Computed values

## Ga4TeSe2S (space group P3m1), +3% biaxial strain in the (0001) plane, other dimensions held
r²SCAN+D4 results
calculated direct gap Eg,dir: 0.607 eV

## ScCo3B2 (space group P6/mmm)
DFT (PBEsol) results
density of states N(E) averaged over approximately EF ± 0.2 eV: 0.554 states/eV per atom